Formula; Space group; System; Functional; Remark; Result
GaAs; #216; H interstitial at the (111) CTB, rotation-type twin boundary, +1 charge state, with respect to its preferred bulk site on the energetically favored side of the polar interface; PBEsol on rescaled r²SCAN geometries (VASP); "not checked against measurements; uncertain by about 0.005 eV from the potential step across the fault"; site energy (0.1 Å from the fault's middle towards the cation face, beside 1 As) -0.058 eV
gaseous V(OH)2; -; name: dihydroxovanadium; B2GP-PLYP-D3(BJ)//ωB97X-D3(BJ); "not checked against measurements; a ground state's spin is unsure"; "adiabatic electron affinity 0.07 eV; anion vertical detachment energy 0.05 eV"
Ga-Sb bond breaking by HCl(aq) in GaSb modeled as a GaCl₂(H₂O)-SbH₂ cluster; -; direct mechanism without adduct formation, not the lowest-energy route found, 3 extra explicit waters, 1 mol L⁻¹ pre-associated etchant; r²SCAN-D4/SMD//B3LYP-D4; "this method missed its lab check; the metal has fewer neighbors than in many solids, so may react far more easily than its film; the metal may hold too few waters; ωB97M-V's barriers on metals are below measured ones"; Gibbs energy barrier at 25 °C (largest rise from the reactants or any minimum reached first) 71.0 kJ/mol
the reaction acac* + HCOOH* → Hacac* + HCOO* on Rh(211); -; Hacac: acetylacetone (enol), acac: acetylacetonate; optB88-vdW//rev-vdW-DF2; "the same calculation in rev-vdW-DF2 missed its lab check; the saddle has no imaginary mode on a rigid slab; the barrier may be too low, as DFT didn't follow the whole path; the saddle is mainly another motion than the bond's breaking"; activation barrier from the separately adsorbed reactants 0.12 eV
amorphous In-Ga oxide (In:Ga = 3:1); -; metal with a share of the trapped electrons at an O vacancy (charge 0); HSE06 on r²SCAN geometries; "such values missed their lab check, which had only other elements; a learned potential made the glass; some sites may ionize in a larger cell; some sites aren't minima in HSE06; some sites include a lasting rearrangement of the glass"; size of the quadrupole coupling C_Q of ¹¹⁵In (mean over the 5 sites where it's bonded to 5 O) 203 MHz
methyl-terminated amorphous SiO₂ with residual OH (2.8 Si-CH₃ and 1.4 OH per nm²), a model of SiOCH; -; reaction O-H* + Ta(NtBu)(NMe2)3 → O-Ta(NHtBu)(NMe2)3* (Ta(NtBu)(NMe2)3 = (tert-butylimido)tris(dimethylamido)tantalum), 1.45 nm² supercell; optB88-vdW//r²SCAN+rVV10; "not checked against measurements; one patch of a glass that a learned potential made; the slab may have a lower form"; reaction energy (from the separated reactants to the adsorbed products) -2.24 eV
beta-Si₃N₄; -; Re at the Si position; r²SCAN; -; "distance from the Re atom to its nearest neighbour, N (charge -1) 1.92 Å; displacement of the Re atom from the lattice site (charge -1) 0.41 Å; distance from the Re atom to its nearest neighbour, N (charge -3) 1.69 Å; displacement of the Re atom from the lattice site (charge -3) 0.86 Å; distance from the Re atom to its nearest neighbour, N (charge -4) 1.79 Å; displacement of the Re atom from the lattice site (charge -4) 0.91 Å"
SiC on the (110) surface of molybdenum; -; -; rev-vdW-DF2; -; "shortest bond from adsorbate C to surface Mo 2.06 Å; shortest bond from adsorbate Si to surface Mo 2.56 Å; C-Si bond length within the adsorbate 1.91 Å"
Si(111), with one H on each top Si atom, after adsorbing 1.7 HF per nm²; -; 1.15 nm² cell; r²SCAN+rVV10; "a rebuilt layer, which a real surface needn't reach; from a provisional projection"; "mean F-Si ICOHP (added F bonded to 1 Si) -8.30 eV; mean F-Si bond order ICOBI (added F bonded to 1 Si) 0.67"
selenium-doped GaAs (F-43m) with a dopant concentration of 6.9×10²⁰ atoms/cm³ (3.12% of the arsenic replaced); -; regularly spaced neutral dopants, constrained to the pristine r2SCAN cell, no SO coupling; TASK on r²SCAN geometries; the same calculation in HSE06 missed its lab check; calculated change in the band gap (undoped host with as many electrons in jellium) -0.015 eV
Rh4 cluster adsorbed on clean MgO(100); -; lowest-energy non-flat-lying structure; r²SCAN+rVV10; -; "shortest Rh-Rh distance within the cluster 2.37 Å; shortest distance to a surface O atom 2.12 Å; net Bader charge on the cluster -0.47 e; net Hirshfeld spin moment on the cluster 5.7 μB; adhesion energy against the free cluster frozen in this shape (positive if bound) 3.48 eV"
amorphous InGaZnO₄ containing an H_i defect; -; 4-site average, hydroxyl O surrounded by 2 In and 1 Zn; HSE06; "a learned potential made the glass; not checked against measurements"; lowest single-hop barrier (charge +1, the proton moves to another O) 0.80 eV